PBE0-D4//rev-vdW-DF2 gives solid Al(thf)Cl3 (molecular crystal, space group P21, hypothetical packing copied from the Ga analogue) (remark: the same calculation in rev-vdW-DF2 missed its lab check on differences between like compounds; melting and decomposition are ignored; this method overstates metal-organics' vapor pressures, on average over tenfold) a log10 vapour pressure (Pa) at 25 °C of -1.0, a log10 vapour pressure (Pa) at 75 °C of 1.3, a log10 vapour pressure (Pa) at 125 °C of 3.1, a log10 vapour pressure (Pa) at 175 °C of 4.5 and an equilibrium sublimation temperature at p = 1 Torr of 369 K.
RPBE-D3//r2SCAN+rVV10 gives F2 adsorbed on fluorinated β-Ga2O3(010), with 2.9 terminal F and 8.7 bridging F per nm² (coverage 0.73 per nm², intact) (remark: not checked against measurements; the surface is metastable, as it has a lower form; at best metastable, as a reacted form is lower in r2SCAN+rVV10) an adsorption energy (negative if bound) of -0.06 eV.
LAK + Landauer transport gives the hcp Ru(0001) / Rh2Si-terminated MnP-type RhSi(101) junction (listed from the bottom up, matched at 12:3 surface cells, strained by up to 2.1%, close-packed rows parallel) (remark: the same calculation in r2SCAN missed its lab check on sharp joins of pure metals; an idealized interface; may not be converged; sensitive to the cell, as the crystal has few channels) an ASR (area-specific resistance) of 5.63 fΩ m², an average reflection probability R for electrons incident from the lower Ru side of 93.0 %, a R̄ for electrons incident from the upper RhSi of 39.1 % and a Landauer–Büttiker conductance per unit area of 0.1172 ×10¹⁵ S/m².
PBEsol gives the band of the bend of OH bonded to Si (the lower in wavenumber of 2 such; one mode per cell) at the reacting site before the step O-H* + O-Hf(C5H5)(NMe2)2* → (O)2Hf(C5H5)(NMe2)* + HNMe2 (earlier: HfCp(NMe2)3 binds at O-H and loses NMe2 as HNMe2) on amorphous SiO2 with 4.1 OH per nm² (1.5 nm² cell) (remark: not checked against measurements; one small patch, and a learned potential made the glass) an absolute IR intensity A per cell (E-field perpendicular to the surface) of 12 km/mol.
ωB97X-D3(BJ) predicts that the oxidative addition reaction Pt(CH₃)₂(CO) + NH₃ → PtH(CH₃)₂(NH₂)(CO) in the gas phase (remark: a species has a lower, rearranged form) has a N–H distance in the product (broken bond) of 3.35 Å, a Mayer bond index for the cleaved N-H bond in the product of 0.07, a r_Pt–N (new bond, product geometry) of 1.97 Å, a product Mayer bond order for the newly created Pt–N bond of 0.92, a r_Pt–H (new bond, product geometry) of 1.54 Å and a product Mayer bond order for the newly created Pt–H bond of 0.84.
ωB97X-D3(BJ) gives gaseous GeCl2I⁺ (singlet, cation of: dichloroiodogermyl radical) a harm. freq. (mode 1/6, ascending) of 104 cm^-1, a harm. freq. (mode 2/6, ascending) of 135 cm^-1, a harm. freq. (mode 3/6, ascending) of 139 cm^-1, a harm. freq. (mode 4/6, ascending) of 293 cm^-1, a harm. freq. (mode 5/6, ascending) of 505 cm^-1 and a harm. freq. (mode 6/6, ascending) of 544 cm^-1.
r²SCAN gives a Si dangling bond (backed by two Si and one O) with added Cl near the interface of La-doped HfO2/SiO2 on Si(001) (0.4 Å into the Si from interface 4, the lower (001) face of Si against SiO2) (remark: one site in one model; shallow levels aren't counted; a lower structure may be missing) a charge state stable for all Fermi levels in the Si band gap of 0.00 e.
optB88-vdW//r2SCAN+rVV10 gives the reaction O-H* + WCl5 → O-WCl4* + HCl on amorphous HfO₂ with 6.7×10¹⁴ OH/cm² (1.19 nm² cell) (remark: not checked against measurements; one patch of a glass that a learned potential made; other bonds change too) a reaction energy to the adsorbed products, relative to the separated reactants of -2.05 eV, a ΔE, separated reactants → separated products of -1.53 eV and a byproduct desorption energy, E_des of 0.52 eV.
r2SCAN with HSE06 band edges predicts that In(Pb) in macedonite (lead titanium oxide) (remark: the host's gap is unsure; this method missed its lab check) has a (+/-) thermodynamic transition level above the valence band edge of 2.04 eV and a (+/-) thermodynamic transition level below the conduction band edge of 1.02 eV.
transition-state theory on optB88-vdW//r2SCAN+rVV10 predicts that butanethiol adsorbed on amorphous Si₂N₂O surface model with NH₂, OH and NH groups at respective areal densities of 1.7, 3.4 and 3.4 nm⁻² (1.18 nm² cell, gas at 10 Pa) (remark: not checked against measurements; one patch of a glass that a learned potential made; the slab has a lower form) has a log10 θeq of the intact molecule at 250 °C, neglecting reactions of -5.5.
LAK on r2SCAN geometries gives an In atom (bonded to 6 O at 2.07 to 2.42 Å) in amorphous InGaZnO4 (cooled at 3 K/ps) (defect-free, quenched sample 4) (remark: such values missed their lab check, which had only other elements; a learned potential made the glass) a quadrupole coupling constant C_Q of ¹¹⁵In of -251 MHz.
r²SCAN gives As on Si's site next to a vacancy of C in 4H-SiC (P63mc) (on the hexagonal site of Si and the quasi-cubic site of C, net spin 0 μB at charge +3 and 1 μB at charge +2) (remark: the pair isn't bound at some charges; such values missed their lab check) a relaxation energy in charge state +3, from the equilibrium geometry of charge state +2 of 0.46 eV, a dimensionless Huang–Rhys coupling constant S for the defect relaxing in charge state +3 from its charge +2 geometry of 12, a ħΩ (charge +3, +3/+2 configuration coordinate) of 32 meV, a relaxation energy in charge state +2, from the equilibrium geometry of charge state +3 of 0.48 eV, a dimensionless Huang–Rhys coupling constant S for the defect relaxing in charge state +2 from its charge +3 geometry of 12 and a ħΩ (charge +2, +3/+2 configuration coordinate) of 33 meV.
harmonic transition-state theory on rev-vdW-DF2 gives the reaction cyclo[C(C(CH3)2)CHCHC(CH3)(O)CHCH]* + O* → cyclo[C(C(CH2)(CH3))CHCHC(CH3)(O)CHCH]* + OH* on Ru(10-11) (remark: this method missed its lab check on barriers) a base-10 logarithm of the per-site forward rate constant in s⁻¹ at 200 °C and unit coverages of 0.2, a base-10 logarithm of the per-site forward rate constant in s⁻¹ at 300 °C and unit coverages of 2.5, a base-10 logarithm of the per-site forward rate constant in s⁻¹ at 400 °C and unit coverages of 4.1 and a log10 of the backward rate constant in site⁻¹ s⁻¹ at 300 °C and unit coverages of 2.8.
scalar-relativistic r2SCAN gives the lithium–mercury neutral-atom pair in isolation (lowest electronic state found) an ε_HOMO(R = 2.6 Å) of -3.07 eV.
r2SCAN+rVV10 predicts that a shorted PbTiO₃ FeCAP (P4mm phase, (001) orientation) with SrO-terminated SrRuO₃(001) on both sides (21 cation planes thick, ending in TiO2, cubic perovskite SrRuO3 strained to fit the film, abrupt single-domain model, planes counted from the interface that the polarization points away from) (remark: not checked against measurements) has a cation–anion polar displacement along the film normal in cation plane 1 of 0.21 Å, a cation–anion polar displacement along the film normal in cation plane 2 of 0.22 Å, a cation–anion polar displacement along the film normal in cation plane 3 of 0.19 Å, a cation–anion polar displacement along the film normal in cation plane 4 of 0.23 Å, a cation–anion polar displacement along the film normal in cation plane 5 of 0.19 Å and a cation–anion polar displacement along the film normal in cation plane 6 of 0.23 Å.
r²SCAN predicts that a Zn atom (bonded to 5 O; 2.77 Å from the defect) at an O vacancy holding one H (charge -1; as H on metal; the missing O was bonded to 3 In and 1 Ga; nearest metals Ga at 1.6 Å, In at 1.7 Å, In at 2.3 Å, In at 2.5 Å and Ga at 3.7 Å) in amorphous 3:2:1 indium-gallium-zinc oxide (remark: such values missed their lab check; a learned potential made the glass; it may ionize in a larger cell; metals trap two of the electrons, and in HSE06 such forms are almost never as stable as charge +1) has a ⁶⁷Zn quadrupole coupling C_Q (eQV_zz/h) of 19.3 MHz and a quadrupolar asymmetry parameter ηQ of 0.80.